r2SCAN run on LiAlB4C4 (space group P21/c) finished: calculated band-gap energy = 1.54 eV